First-principles data

Task: estimate the r2SCAN+rVV10 result for Hg9O (R-3m).
Answer: volume per atom 23.1 Å^3/atom